Calculated properties

When a Zn atom (bonded to 3 O; 2.37 Å from the defect) at an O vacancy (charge +2; the missing O was bonded to 1 In and 3 Zn; nearest metals In at 2.2 Å, Zn at 2.3 Å, Zn at 2.4 Å, Zn at 2.5 Å and Ga at 3.6 Å) in amorphous InGaZnO4 with a low mass density of 5.24 g cm⁻³ is calculated with r2SCAN meta-GGA (remark: not checked against measurements; a learned potential made the glass; includes a lasting rearrangement of the glass; without the cell's charged background, about 0.2 eV higher per unit of positive charge; with the core hole its sign may differ), the initial-state Zn 1s binding energy relative to the average for zinc in the defect-free film is 0.42 eV and the initial-state Zn 1s core-level binding energy shift relative to the same atom in the defect-free structure is -0.03 eV. We ran r2SCAN meta-GGA on a Zn atom (with a share of the trapped electrons; neighbours O at 2.07, 2.17 and 2.21 Å; H at 1.74 Å; nearest metal Zn at 2.43 Å; 1.69 Å from the defect) at an O vacancy holding one H (charge -1; as H on metal; the missing O was bonded to 4 Zn; nearest metals Zn at 1.7 Å, Zn at 2.1 Å, Zn at 2.2 Å, Zn at 2.7 Å and Ga at 3.1 Å) in amorphous Ga-Zn mixed oxide with a molar Ga-to-Zn ratio of 1:5 (remark: not checked against measurements; a learned potential made the glass; it may ionize in a larger cell; metals trap two of the electrons, and in HSE06 such forms are almost never as stable as charge +1; without the cell's charged background, about 0.2 eV higher per unit of positive charge; with the core hole its sign may differ) and found that its initial-state Zn 1s binding energy relative to the average for zinc in the defect-free film is 0.75 eV and its initial-state Zn 1s core-level binding energy shift relative to the same atom in the defect-free structure is 0.16 eV. We ran r2SCAN meta-GGA on a Zn atom (bonded to 4 O; 3.69 Å from the defect) at an O vacancy holding one H (charge -1; as H on metal; the missing O was bonded to 1 In, 1 Ga and 1 Zn; nearest metals Ga at 1.8 Å, Zn at 2.1 Å, In at 2.7 Å, In at 3.0 Å and Zn at 3.0 Å) in amorphous InGaZnO_x (In/Ga/Zn molar ratio 5/1/6) (remark: not checked against measurements; a learned potential made the glass; it may ionize in a larger cell; metals trap two of the electrons, and in HSE06 such forms are almost never as stable as charge +1; includes a lasting rearrangement of the glass; without the cell's charged background, about 0.2 eV higher per unit of positive charge; with the core hole its sign may differ) and found that its initial-state Zn 1s binding energy relative to the average for zinc in the defect-free film is 0.21 eV and its initial-state Zn 1s core-level binding energy shift relative to the same atom in the defect-free structure is -0.01 eV. We ran r2SCAN meta-GGA on a Zn atom (neighbours O at 1.98, 2.00, 2.03 and 2.06 Å; nearest metal Zn at 2.81 Å; 2.42 Å from the defect) at interstitial H (charge +1; as a hydroxyl; nearest metals Zn at 2.4 Å, Zn at 2.4 Å, Zn at 2.4 Å, In at 2.5 Å and In at 2.7 Å) in amorphous In-Zn oxide (In:Zn = 1:3) (remark: not checked against measurements; a learned potential made the glass; without the cell's charged background, about 0.2 eV higher per unit of positive charge; with the core hole its sign may differ) and found that its initial-state Zn 1s binding energy relative to the average for zinc in the defect-free film is 0.19 eV and its initial-state Zn 1s core-level binding energy shift relative to the same atom in the defect-free structure is 0.34 eV. When a Zn atom (bonded to 4 O; 2.66 Å from the defect) at interstitial H (charge -1; as H on metal; nearest metals Zn at 1.6 Å, In at 1.9 Å, Zn at 2.4 Å, Zn at 2.7 Å and In at 2.8 Å) in amorphous In-Zn mixed oxide with a molar In-to-Zn ratio of 1:1 is calculated with r2SCAN meta-GGA (remark: not checked against measurements; a learned potential made the glass; usually not the lowest form at this charge; without the cell's charged background, about 0.2 eV higher per unit of positive charge; with the core hole its sign may differ), the initial-state Zn 1s binding energy relative to the average for zinc in the defect-free film is 0.15 eV and the initial-state Zn 1s core-level binding energy shift relative to the same atom in the defect-free structure is 0.21 eV. We ran r2SCAN meta-GGA on a Zn atom (bonded to 4 O; 3.71 Å from the defect) at an O vacancy (charge +2; the missing O was bonded to 2 Ga and 2 Zn; nearest metals Zn at 2.4 Å, Ga at 2.4 Å, Zn at 2.5 Å, Ga at 3.0 Å and Zn at 3.1 Å) in amorphous InGaZnO_x (In/Ga/Zn molar ratio 1/3/6) (remark: not checked against measurements; a learned potential made the glass; without the cell's charged background, about 0.2 eV higher per unit of positive charge; with the core hole its sign may differ) and found that its initial-state Zn 1s binding energy relative to the average for zinc in the defect-free film is -0.32 eV and its initial-state Zn 1s core-level binding energy shift relative to the same atom in the defect-free structure is -0.04 eV. When a Zn atom (bonded to 4 O; 2.75 Å from the defect) at interstitial H (charge -1; as H on metal; nearest metals Zn at 1.6 Å, Zn at 1.7 Å, Zn at 2.7 Å, Zn at 2.8 Å and In at 2.8 Å) in amorphous In-Zn oxide (In:Zn = 1:5) is calculated with r2SCAN meta-GGA (remark: not checked against measurements; a learned potential made the glass; usually not the lowest form at this charge; without the cell's charged background, about 0.2 eV higher per unit of positive charge; with the core hole its sign may differ), the initial-state Zn 1s binding energy relative to the average for zinc in the defect-free film is 0.25 eV and the initial-state Zn 1s core-level binding energy shift relative to the same atom in the defect-free structure is -0.12 eV. We ran r2SCAN meta-GGA on a Zn atom (bonded to 4 O; 3.98 Å from the defect) at an O vacancy (charge +2; the missing O was bonded to 2 Ga and 1 Zn; nearest metals Zn at 2.2 Å, Ga at 2.3 Å, Ga at 2.6 Å, Zn at 3.3 Å and Zn at 3.5 Å) in amorphous InGaZnO_x (In/Ga/Zn molar ratio 1/2/1) (remark: not checked against measurements; a learned potential made the glass; without the cell's charged background, about 0.2 eV higher per unit of positive charge; with the core hole its sign may differ) and found that its initial-state Zn 1s binding energy relative to the average for zinc in the defect-free film is -0.25 eV and its initial-state Zn 1s core-level binding energy shift relative to the same atom in the defect-free structure is -0.18 eV. We ran r2SCAN meta-GGA on a Zn atom (bonded to 4 O; 3.13 Å from the defect) at interstitial H (charge -1; as H on metal; nearest metals Zn at 1.6 Å, Zn at 2.0 Å, Zn at 2.5 Å, Zn at 2.7 Å and Zn at 3.1 Å) in amorphous InGaZnO_x (In/Ga/Zn molar ratio 1/1/4) (remark: not checked against measurements; a learned potential made the glass; usually not the lowest form at this charge; without the cell's charged background, about 0.2 eV higher per unit of positive charge; with the core hole its sign may differ) and found that its initial-state Zn 1s binding energy relative to the average for zinc in the defect-free film is -0.02 eV and its initial-state Zn 1s core-level binding energy shift relative to the same atom in the defect-free structure is 0.04 eV. When a Zn atom (bonded to 4 O; 3.82 Å from the defect) at interstitial H (charge +1; as a hydroxyl; nearest metals Ga at 2.4 Å, Ga at 2.4 Å, Ga at 2.9 Å, Ga at 3.1 Å and Ga at 3.7 Å) in amorphous Ga-Zn oxide (Ga:Zn = 1:1) is calculated with r2SCAN meta-GGA (remark: not checked against measurements; a learned potential made the glass; without the cell's charged background, about 0.2 eV higher per unit of positive charge; with the core hole its sign may differ), the initial-state Zn 1s binding energy relative to the average for zinc in the defect-free film is -0.71 eV and the initial-state Zn 1s core-level binding energy shift relative to the same atom in the defect-free structure is 0.03 eV. When a Zn atom (with a share of the trapped electrons; neighbours O at 1.83 and 2.14 Å; nearest metal Ga at 2.35 Å; 1.29 Å from the defect) at an O vacancy (charge 0; the missing O was bonded to 1 Ga and 2 Zn; nearest metals Zn at 1.3 Å, Ga at 1.8 Å, Zn at 2.8 Å, Ga at 3.0 Å and Zn at 3.1 Å) in amorphous Ga-Zn mixed oxide with a molar Ga-to-Zn ratio of 2:1 is calculated with r2SCAN meta-GGA (remark: not checked against measurements; a learned potential made the glass; includes a lasting rearrangement of the glass; with the core hole its sign may differ), the initial-state Zn 1s binding energy relative to the average for zinc in the defect-free film is 0.93 eV and the initial-state Zn 1s core-level binding energy shift relative to the same atom in the defect-free structure is 0.95 eV. When a Zn atom (bonded to 4 O; 2.73 Å from the defect) at interstitial H (charge +1; as a hydroxyl; nearest metals In at 2.5 Å, Zn at 2.7 Å, In at 2.8 Å, Ga at 2.9 Å and In at 3.1 Å) in amorphous In-Ga-Zn oxide (In:Ga:Zn = 2:1:2) is calculated with r2SCAN meta-GGA (remark: not checked against measurements; a learned potential made the glass; without the cell's charged background, about 0.2 eV higher per unit of positive charge; with the core hole its sign may differ), the initial-state Zn 1s binding energy relative to the average for zinc in the defect-free film is -0.04 eV and the initial-state Zn 1s core-level binding energy shift relative to the same atom in the defect-free structure is 0.11 eV. We ran r2SCAN meta-GGA on a Zn atom (bonded to 4 O; 3.27 Å from the defect) at interstitial H (charge +1; as a hydroxyl; nearest metals Zn at 2.5 Å, Zn at 2.7 Å, Zn at 2.8 Å, Ga at 2.8 Å and Ga at 3.1 Å) in amorphous Ga-Zn mixed oxide with a molar Ga-to-Zn ratio of 1:2 (remark: not checked against measurements; a learned potential made the glass; includes a lasting rearrangement of the glass; without the cell's charged background, about 0.2 eV higher per unit of positive charge; with the core hole its sign may differ) and found that its initial-state Zn 1s binding energy relative to the average for zinc in the defect-free film is -0.28 eV and its initial-state Zn 1s core-level binding energy shift relative to the same atom in the defect-free structure is -0.11 eV. We ran r2SCAN meta-GGA on a Zn atom (bonded to 4 O; 3.81 Å from the defect) at an O vacancy holding two H (charge +2; as one H on metal and a hydroxyl; the missing O was bonded to 1 In, 1 Ga and 2 Zn; nearest metals Ga at 1.7 Å, Zn at 2.1 Å, Zn at 2.3 Å, In at 2.8 Å and Ga at 3.5 Å) in amorphous InGaZnO_x (In/Ga/Zn molar ratio 1/3/2) (remark: not checked against measurements; a learned potential made the glass; without the cell's charged background, about 0.2 eV higher per unit of positive charge; with the core hole its sign may differ) and found that its initial-state Zn 1s binding energy relative to the average for zinc in the defect-free film is 0.02 eV and its initial-state Zn 1s core-level binding energy shift relative to the same atom in the defect-free structure is 0.26 eV. When a Zn atom (bonded to 4 O; 3.42 Å from the defect) at interstitial H (charge -1; as H on metal; nearest metals Zn at 1.6 Å, Zn at 1.9 Å, Zn at 2.1 Å, Zn at 2.3 Å and Zn at 3.0 Å) in amorphous InGaZnO_x (In/Ga/Zn molar ratio 2/1/3) is calculated with r2SCAN meta-GGA (remark: not checked against measurements; a learned potential made the glass; usually not the lowest form at this charge; without the cell's charged background, about 0.2 eV higher per unit of positive charge; with the core hole its sign may differ), the initial-state Zn 1s binding energy relative to the average for zinc in the defect-free film is -0.10 eV and the initial-state Zn 1s core-level binding energy shift relative to the same atom in the defect-free structure is -0.02 eV. When a Zn atom (bonded to 4 O; to 5 O without the defect; 3.94 Å from the defect) at an O vacancy (charge 0; the missing O was bonded to 3 Ga; nearest metals Ga at 1.5 Å, Ga at 1.6 Å, Ga at 2.2 Å, Ga at 3.4 Å and Ga at 3.7 Å) in amorphous Ga-Zn oxide (Ga:Zn = 5:1) is calculated with r2SCAN meta-GGA (remark: not checked against measurements; a learned potential made the glass; with the core hole its sign may differ), the initial-state Zn 1s binding energy relative to the average for zinc in the defect-free film is 0.09 eV and the initial-state Zn 1s core-level binding energy shift relative to the same atom in the defect-free structure is 0.16 eV.